DFT results

| crystal | space group | case | method | remark | result |
|---|---|---|---|---|---|
| amorphous InZnO_x (In/Zn = 1/2) | - | O atom (bonded to 1 In and 3 Zn; 3.71 Å from the defect) at interstitial H (charge -1; as a hydroxyl; nearest metals Zn at 2.3 Å, Zn at 2.4 Å, Zn at 2.5 Å, In at 2.8 Å and Zn at 3.0 Å) | LAK on r2SCAN geometries | such values missed their lab check; a learned potential made the glass; metals trap two of the electrons, and in HSE06 such forms are almost never as stable as charge +1 | quadrupole coupling C_Q of ¹⁷O 2.30 MHz |
| hexagonal SiC | P6<sub>3</sub>mc, No. 186 | 4H-type stacking | r2SCAN | - | Bader charge of Si (on the site beside 4 C) 2.76 e; Bader charge of C (on the site beside 4 Si) -2.76 e |
| In-Ga-Zn oxide (amorphous, 3:1:2 metal atomic ratio) | - | Zn atom (bonded to 4 O; 2.54 Å from the defect) at an O vacancy (charge +2; the missing O was bonded to 2 In and 2 Zn; nearest metals Zn at 2.1 Å, In at 2.4 Å, In at 2.5 Å, Zn at 2.5 Å and In at 3.2 Å) | LAK on r2SCAN geometries | such values missed their lab check; a learned potential made the glass | quadrupole coupling C_Q of ⁶⁷Zn 20.9 MHz |
| Mo_Si in CoSi<sub>2</sub>(111) (Si termination, depth 4.5 Å) | - | - | r2SCAN+rVV10 on rescaled rev-vdW-DF2 geometries | the same calculation in rev-vdW-DF2 missed its lab check on pure metals; the thin clean slab is slightly more stable with its upper planes slid | substitution energy (Mo taken from solid Mo, Si returned to solid Si) 0.67 eV; segregation energy (from the like site 6.1 Å deep, negative if this site is favored) 0.03 eV |
| amorphous Si2N2O | - | reaction Si-O + HCl → Si-Cl + H-O of one molecule with one Si-O bond, at one 1.63 Å bond picked as typical, with the attacked Si bonded to 2 O and 2 N, and the leaving O to 2 Si at an angle of 135° to the bond | PBE0-D3(BJ) on r2SCAN+rVV10 geometries | the same calculation in r2SCAN+rVV10 missed its lab check on reaction energies; a learned potential made the glass; the molecule splits at another bond first | reaction energy (from the free gas and the empty glass, negative if favourable) 1.40 eV |
| cleavage of the NbF<sub>5</sub>–CO bond in gas-phase NbF<sub>5</sub>(CO) | - | - | r2SCAN-D4//ωB97X-D3(BJ) | not checked against measurements | bond dissociation energy at 0 K 0.34 eV |
| decomposition of adsorbed CH<sub>3</sub>CC to adsorbed CH<sub>3</sub>C and adsorbed atomic carbon on the Rh(111) surface | - | - | rev-vdW-DF2 | - | C-C distance in the transition state (breaking bond) 2.32 Å; magnitude of the transition state's imaginary frequency (rigid slab) 147 cm-1; net Bader charge on the adsorbate in the transition state -0.44 e; zero-point correction to the forward barrier -0.04 eV |
| w-GaN:Y with Y at 8.33% of cation sites | - | unstressed, one Ga<sub>44</sub>Y<sub>4</sub>N<sub>48</sub> SQS, uniform polarity inversion across the flat-layer hexagonal state | r2SCAN+rVV10 | - | spontaneous polarization (half the charge switched along c) 127.2 μC/cm²; mean travel of the anions relative to the cations 1.256 Å; effective charge of an anion over its travel -2.98 e |
| NaTaO<sub>3</sub> perovskite | - | film orientation (001), biaxial strain -2%, space group Pnma (No. 62) | HSE06 on r2SCAN+rVV10 geometries | not checked against measurements | computed band gap 4.26 eV |
| AlN(0001) with a mixed 3:1 NH<sub>2</sub>:NH<sub>3</sub> termination, one group on every top Al atom | - | reaction N-H* + MoOF4 → N-MoOF3* + HF, in-plane cell area 1.00 nm² | r2SCAN+rVV10 | other bonds change too; the polar slab has an unscreened field | length of the new Mo-N bond in the product 1.75 Å |
| gaseous GaMe2(acac) | - | name: (acetylacetonato)dimethylgallium | binary-encounter-Bethe (BEB) theory on Hartree-Fock orbitals with an ωB97M-V threshold | not checked against measurements | peak total electron-impact ionization cross section 22.1 Å²; electron energy at the peak of the ionization cross section 81 eV |
| hydroxylated monoclinic ZrO2(-111), with 4.5 bridging OH per nm² | - | reaction [C2H3O2]* + Hf(NMe2)4 → NMe2* + [C2H3O2]Hf(NMe2)3* (Hf(NMe2)4 = tetrakis(dimethylamido)hafnium) at a full inhibitor layer of acetic acid (bound by AcOH + OH* → C2H3O2* + H2O; 4.5 per nm²), less one molecule per cell,, 1.33 nm² cell, gas at 10 Pa | transition-state theory on optB88-vdW//r2SCAN+rVV10 | not checked against measurements; an unconfirmed saddle; with estimated vibrations | log10 of the rate constant of the reaction from the adsorbed state in s⁻¹ (250 °C) 0.6 |